Task: estimate the r2SCAN+rVV10 result for C<sub>2</sub>H<sub>4</sub> on the (101) surface of α-cristobalite SiO<sub>2</sub> carrying 4.9 F atoms per nm² (intact molecule, surface coverage 0.61 nm^-2).
Answer: net atoms-in-molecules (Bader) charge on the adsorbate 0.02 e and vacuum level shift ΔE<sub>vac</sub> due to adsorption -0.04 eV